First-principles data

compound & symmetry & theory & largest altermagnetic splitting between spin-up and spin-down bands [eV] & average altermagnetic spin splitting [eV] & altermagnetic (AM) stabilisation energy ΔE = min(E_non-AM) − min(EAM) [meV per magnetic atom] \\
\hline
CoI2 & Pna21 & r2SCAN+U+rVV10 & 0.16 & 0.019 & 7.7 \\